* Co at the (11-24)[1-100] symmetric tilt grain boundary in hcp Ru, one solute atom per 0.65 nm²: r²SCAN (remark: this method missed its lab check) segregation energy from a substitutional site in bulk Ru (negative if bound) (most stable site) -0.41 eV
* Al at the coincidence interface of Ru(0001) with bcc Ta(110), one solute atom per 0.76 nm², matched at 6:5 surface cells, rotated by 19.5°, Ta strained by 0.2% and -1.8%: PBEsol (remark: not checked against measurements; an idealized interface, with no sites tried inside the Ta) segregation energy from a substitutional site in bulk Ru (negative if bound) (most stable site) -0.29 eV
* Si at the coincidence interface of Ru(0001) with Si-terminated 3C-SiC(111), 1 solute per 0.76 nm², 4:3 surface unit cell match, twist angle 30°, SiC strain 1.4% and 1.4%: PBEsol (remark: not checked against measurements; an idealized interface, with no sites tried inside the SiC) segregation energy from a substitutional site in bulk Ru (negative if bound) (most stable site) -0.39 eV
* Co at the Ru(0001)/TiN(111) coincidence interface with Ti-terminated TiN, 1 solute per 1.01 nm², 16:13 surface unit cell match, twist angle 13.9°, TiN strain 0.3% and 0.3%: RPBE (remark: not checked against measurements; an idealized interface, with no sites tried inside the TiN) segregation energy from a substitutional site in bulk Ru (negative if bound) (most stable site) -0.38 eV